{"compound": "YZrZn10", "space_group": "Pmmm", "method": "r2SCAN", "colour CIELAB (L*)": 77, "colour CIELAB (a*)": -1, "colour CIELAB (b*)": -1, "colour CIELAB (C*)": 1}
{"compound": "TiTa6Rh", "space_group": "Amm2", "method": "r2SCAN", "colour CIELAB (L*)": 81, "colour CIELAB (a*)": 0.00, "colour CIELAB (b*)": 5, "colour CIELAB (C*)": 5}
{"compound": "tetragonal ordered Hf₀.₅Ti₁.₅Mn", "space_group": "P4/mmm", "method": "r2SCAN", "colour CIELAB (L*)": 72, "colour CIELAB (a*)": 4, "colour CIELAB (b*)": 1, "colour CIELAB (C*)": 4}
{"compound": "Sr2IrPtSn4", "space_group": "Amm2", "method": "r2SCAN", "colour CIELAB (L*)": 72, "colour CIELAB (a*)": 0.00, "colour CIELAB (b*)": 1, "colour CIELAB (C*)": 1}
{"compound": "hexagonal MgIn₂As₂", "space_group": "P6₃/mmc", "method": "r2SCAN", "colour CIELAB (L*)": 73, "colour CIELAB (a*)": 0.00, "colour CIELAB (b*)": -5, "colour CIELAB (C*)": 5}
{"compound": "cubic Au₇Zn", "space_group": "Fm3̄m", "method": "r2SCAN", "colour CIELAB (L*)": 85, "colour CIELAB (a*)": 14, "colour CIELAB (b*)": 20, "colour CIELAB (C*)": 24}
{"compound": "monoclinic CaGa₄", "space_group": "C2/m", "method": "r2SCAN", "colour CIELAB (L*)": 82, "colour CIELAB (a*)": 0.00, "colour CIELAB (b*)": -4, "colour CIELAB (C*)": 4}
{"compound": "Sc2PdPt", "space_group": "Fm-3m", "method": "r2SCAN", "colour CIELAB (L*)": 74, "colour CIELAB (a*)": 1, "colour CIELAB (b*)": 34, "colour CIELAB (C*)": 34}
{"compound": "tetragonal Mg₃In₄Al", "space_group": "I4/mmm", "method": "r2SCAN", "colour CIELAB (L*)": 95, "colour CIELAB (a*)": 0.00, "colour CIELAB (b*)": 0.00, "colour CIELAB (C*)": 0.00}
{"compound": "orthorhombic Pd₂IrSe₂", "space_group": "Ibam", "method": "r2SCAN", "colour CIELAB (L*)": 78, "colour CIELAB (a*)": -2, "colour CIELAB (b*)": 2, "colour CIELAB (C*)": 3}
{"compound": "AgZn3Al", "space_group": "Cm", "method": "r2SCAN", "colour CIELAB (L*)": 92, "colour CIELAB (a*)": -1, "colour CIELAB (b*)": 4, "colour CIELAB (C*)": 4}
{"compound": "BaMg4Zn9", "space_group": "I4/mcm", "method": "r2SCAN", "colour CIELAB (L*)": 86, "colour CIELAB (a*)": 0.00, "colour CIELAB (b*)": -3, "colour CIELAB (C*)": 3}
{"compound": "orthorhombic Zr₂Rh₃Ir₃", "space_group": "Pmmm", "method": "r2SCAN", "colour CIELAB (L*)": 77, "colour CIELAB (a*)": 8, "colour CIELAB (b*)": -2, "colour CIELAB (C*)": 9}
{"compound": "Ag2Zn5Ga4", "space_group": "C2/m", "method": "r2SCAN", "colour CIELAB (L*)": 91, "colour CIELAB (a*)": 1, "colour CIELAB (b*)": -1, "colour CIELAB (C*)": 1}
{"compound": "PdCuAu2", "space_group": "P4/mmm", "method": "r2SCAN", "colour CIELAB (L*)": 80, "colour CIELAB (a*)": 2, "colour CIELAB (b*)": 6, "colour CIELAB (C*)": 6}
{"compound": "Hf4MoIn3", "space_group": "P4/mmm", "method": "r2SCAN", "colour CIELAB (L*)": 78, "colour CIELAB (a*)": 2, "colour CIELAB (b*)": 2, "colour CIELAB (C*)": 3}
{"compound": "tetragonal BaZn₂In₂", "space_group": "I4/mmm", "method": "r2SCAN", "colour CIELAB (L*)": 79, "colour CIELAB (a*)": 5, "colour CIELAB (b*)": -2, "colour CIELAB (C*)": 5}
{"compound": "tetragonal TiNb₂Ir₉", "space_group": "P4/mmm", "method": "r2SCAN", "colour CIELAB (L*)": 83, "colour CIELAB (a*)": 0.00, "colour CIELAB (b*)": -2, "colour CIELAB (C*)": 2}
{"compound": "tetragonal Mo₄Rh₅Zn", "space_group": "P4/mmm", "method": "r2SCAN", "colour CIELAB (L*)": 85, "colour CIELAB (a*)": -1, "colour CIELAB (b*)": 1, "colour CIELAB (C*)": 1}
{"compound": "monoclinic Sc₂ZnSi₂", "space_group": "C2/m", "method": "r2SCAN", "colour CIELAB (L*)": 75, "colour CIELAB (a*)": 0.00, "colour CIELAB (b*)": -1, "colour CIELAB (C*)": 1}
{"compound": "hexagonal TiPtP", "space_group": "P6̄2m", "method": "r2SCAN", "colour CIELAB (L*)": 77, "colour CIELAB (a*)": 2, "colour CIELAB (b*)": 4, "colour CIELAB (C*)": 4}
{"compound": "orthorhombic Ca₄Pt₃Au", "space_group": "Pmm2", "method": "r2SCAN", "colour CIELAB (L*)": 75, "colour CIELAB (a*)": 1, "colour CIELAB (b*)": -1, "colour CIELAB (C*)": 1}
{"compound": "monoclinic Mg₂Ag₃Ga₈", "space_group": "C2/m", "method": "r2SCAN", "colour CIELAB (L*)": 89, "colour CIELAB (a*)": 0.00, "colour CIELAB (b*)": 0.00, "colour CIELAB (C*)": 0.00}
{"compound": "rhombohedral Ta₂GaC", "space_group": "R3m", "method": "r2SCAN", "colour CIELAB (L*)": 74, "colour CIELAB (a*)": 2, "colour CIELAB (b*)": 2, "colour CIELAB (C*)": 2}